Simulation summary

Calculations on SrNiReO6 (C2) with r²SCAN+U yield a spontaneous magnetization of 0.097 T. Calculations on Co2Zn (I4/mmm) with DFT (r2SCAN) yield a spontaneous magnetization of 1.18 T and a P(EF) of -66 %. Calculations on monoclinic Na1 Np1 O7 P2 (C2) with DFT (r2SCAN) yield a spontaneous magnetization of 0.30 T. Calculations on La2Rh4BiSb3 (P-4m2) with DFT (r2SCAN) yield a spontaneous magnetization of 0.049 T and a P(EF) of 0.0 %.